Calculated properties

In2GaAlN2P2 (space group P1) by LDA (remark: doubtful: it includes the strain energy of another functional's geometry) => energy of mixing from In3AlN2P2 and Ga3AlN2P2 in the Cm structure -9.043 meV/atom